* hafnium dioxide in P4₂/nmc, (100)-oriented surface, 3.6 Å slab: PBE+rVV10L VBM depth below vacuum 6.18 eV
* indium monobromide in Cmcm, (010)-oriented surface, 12.1 Å slab: HSE VBM depth below vacuum 4.44 eV
* ordered Mg₀.₅Zn₀.₅S₀.₇₅Se₀.₂₅ in P3m1, (112̄0)-oriented surface, 9.9 Å slab: r²SCAN VBM depth below vacuum 6.09 eV
* MgZnO2 in P3m1, (11-20) surface, 4.9 Å film: GGA-PBE VBM depth below vacuum 5.35 eV
* ordered CdSe₀.₅Te₀.₅ in R3m, (112̄0)-oriented surface, 8.9 Å slab: GGA-PBEsol VBM depth below vacuum 5.47 eV
* CsCl-type thallous iodide in Pm3̄m, (110)-oriented surface, 5.9 Å slab: LDA VBM depth below vacuum 5.73 eV; vs measured: TlI (Cmcm): ionisation energy = 5.6 eV (p-type)
* ordered Ga₀.₂Al₀.₈P in I4̄, (100)-oriented surface, 8.6 Å slab: HSE06@PBE VBM depth below vacuum 5.95 eV
* In2S3 in R-3c, (0001) surface, 8.8 Å film: LDA VBM depth below vacuum 6.96 eV
* sinoite (disilicon dinitride oxide), (110)-oriented surface, 9.4 Å slab: HSE06@PBE VBM depth below vacuum 7.68 eV
* PbSiCTe, atomically thin sheet: SCAN (remark: doubtful) VBM depth below vacuum 4.36 eV
* sodium lanthanum oxide, film, in (110) orientation,, about 8 Å thick, with lutetium in place of the outermost lanthanum: HSE06@PBE VBM depth below vacuum 5.63 eV
* lithium gallium ditelluride in R3m, (112̄0)-oriented surface, 15.4 Å slab: GGA-PBE VBM depth below vacuum 5.10 eV
* ordered Hf₀.₅Zr₀.₅O₂ in Pmmn, (010)-oriented surface, 3.6 Å slab: LDA VBM depth below vacuum 6.62 eV
* HfSnS4 in Imma, (110) surface, 5.1 Å film: GGA-PBE VBM depth below vacuum 5.98 eV
* InGa₂Sb₃ in Imm2, (100)-oriented surface, 8.8 Å slab: GGA-PBEsol VBM depth below vacuum 4.55 eV
* ordered Ge₀.₇₅Si₀.₂₅ in C2/m, (100)-oriented surface, 19.5 Å slab, dangling bonds saturated with H: r²SCAN+rVV10 VBM depth below vacuum 4.52 eV
* GaS in P-6m2, sheet, 2 layers: HSE06@PBE VBM depth below vacuum 6.41 eV; vs measured: GaS (P63/mmc): ionisation energy = 6.5 eV
* strontium sulphide, film, in (001) orientation,, about 12 Å thick, with lead in place of the outermost strontium: GGA-PBEsol VBM depth below vacuum 4.73 eV
* tantalum(V) oxide in Pmmn, (010)-oriented surface, 13.0 Å slab: GGA-PBE VBM depth below vacuum 5.57 eV
* In₂AlP₃ in I4̄m2, (100)-oriented surface, 6.1 Å slab: GGA-PBEsol VBM depth below vacuum 5.32 eV
* ordered In₀.₅Ga₀.₅Se₀.₅Te₀.₅ in C2, (100)-oriented surface, 4.2 Å slab: HSE06@PBE VBM depth below vacuum 5.69 eV
* CdAs, (010) film, about 8 Å thick, with Sb for the outermost As: GGA-PBEsol VBM depth below vacuum 4.42 eV
* ZnSiPAs in Cc, (010)-oriented surface, 11.6 Å slab: HSE06@PBE VBM depth below vacuum 5.78 eV
* GeSSe in P3m1, atomically thin sheet, number of layers: 1: HSEsol (remark: doubtful) VBM depth below vacuum 6.11 eV
* ordered In₀.₅Ga₀.₅S in R3m, atomically thin sheet, number of layers: 1: vdW-DF (remark: doubtful) VBM depth below vacuum 6.62 eV
* AlBN₂ in Pmc2₁, (010)-oriented surface, 20.1 Å slab: TPSS VBM depth below vacuum 5.19 eV
* ordered Ba₀.₅Ca₀.₅F₂ in R3̄m, (112̄0)-oriented surface, 8.3 Å slab: optB88-vdW VBM depth below vacuum 6.72 eV
* wurtzite gallium(III) antimonide in P6₃mc, (112̄0)-oriented surface, 8.6 Å slab: GGA-PBEsol VBM depth below vacuum 4.82 eV; vs measured: GaSb (F-43m): ionisation energy = 4.76 eV
* ordered Sn₀.₅Ge₀.₂₅Si₀.₂₅ in R3m, (112̄0)-oriented surface, 8.6 Å slab, dangling bonds saturated with H: PBE+D3 VBM depth below vacuum 4.33 eV
* boron nitride in F4̄3m, (110)-oriented surface, 11.5 Å slab: GGA-PBEsol VBM depth below vacuum 6.71 eV
* Zr2S2TeSe, sheet: HSE VBM depth below vacuum 5.75 eV
* ordered PbS₀.₆Se₀.₂Te₀.₂ in R3m, (112̄0)-oriented surface, 8.6 Å slab: LDA VBM depth below vacuum 4.90 eV